According to harmonic transition-state theory on optB88-vdW//rev-vdW-DF2, CH3CH2CH2CH3* → CH3CH2CH2CH2* + H* on Ru(10-15) (remark: the same calculation in rev-vdW-DF2 missed its lab check on barriers) has a log10 k_fwd (s⁻¹) at 200 °C of 8.1, a log10 k_fwd (s⁻¹) at 300 °C of 8.8, a log10 k_fwd (s⁻¹) at 400 °C of 9.3, a log10 of the reverse reaction rate per site in s⁻¹ at unit coverages and 300 °C of 5.8 and a log10 of the reactive uptake coefficient per gas-surface collision at T = 300 °C of -0.5.
At the harmonic transition-state theory on RPBE//rev-vdW-DF2 level, the reaction N2H4* → 2 NH2* on Ir(111) precovered with 1.9 (MeCp) per nm² (1.61 nm² cell) shows a log10 k_fwd (s⁻¹) at 200 °C of 7.6, a log10 k_fwd (s⁻¹) at 300 °C of 8.4, a log10 k_fwd (s⁻¹) at 400 °C of 8.9 and a log10 of the reverse reaction rate per site in s⁻¹ at unit coverages and 300 °C of 1.8.
According to harmonic transition-state theory on rev-vdW-DF2, the step from cyclo[C(CHC)CHCHCHCH]* and O* (initial state) to cyclo[C(CC)CHCHCHCH]* and OH* (final state) on the Mo(110) facet (remark: this method missed its lab check on barriers) has a log10 of the site-normalized forward rate constant in s⁻¹ at unit coverages, 200 °C of -5.3, a log10 of the site-normalized forward rate constant in s⁻¹ at unit coverages, 300 °C of -2.0, a log10 of the site-normalized forward rate constant in s⁻¹ at unit coverages, 400 °C of 0.4 and a log10 of the reverse reaction rate per site in s⁻¹ at unit coverages and 300 °C of 5.9.
At the harmonic transition-state theory on RPBE//rev-vdW-DF2 level, Rh(CH2CHCH2)* → Rh(CH2CHCH)* + H* on Rh(211) shows a log10 k_fwd (s⁻¹) at 200 °C of 9.2, a log10 k_fwd (s⁻¹) at 300 °C of 9.8, a log10 k_fwd (s⁻¹) at 400 °C of 10.3 and a log10 of the reverse reaction rate per site in s⁻¹ at unit coverages and 300 °C of 9.4.